DFT results

With rev-vdW-DF2, we obtain for TiCpCl3 adsorbed on Al-terminated Al3Ti(110) precovered with 8.6 Cl per nm² (supercell area of 1.4 nm²) (remark: the surface itself rearranges; an adsorbed state may be short-lived; may include a further rebuilding of the surface; the layer is metastable) a max. Ti-C bond length (adsorbate) of 2.38 Å, a C-C bond length of the adsorbed species of 1.42 Å and a max. Ti-Cl bond length (adsorbate) of 2.25 Å.